Simulation summary

Within DFT (PBEsol), an Ag atom occupying a Mg lattice site (Ag_Mg) in CaIrO3-type MgGeO3 (1-in-6 replacement) is found to have a substitution energy of 6.55 eV.

Within HSE06+D3(BJ), neutral F in an interstitial position (F_i) in Ta2WVS8 (space group No. 25) (24 atoms per supercell) is found to have a density of states within about 0.4 eV of the Fermi level of 0.153 states/eV per atom, a spin polarisation near the Fermi level of -23.10 %, a net spin moment of the cell of 1.008 μB and a largest spin moment on one atom of 1.034 μB.

Within r²SCAN+rVV10, Co2PdSi2 (space group No. 127) is found to have a calculated band gap of 0.00 eV.

Within DFT-LDA, InAl2Ga3Se5S (space group No. 8) is found to have an electron effective mass of 0.14 electron masses.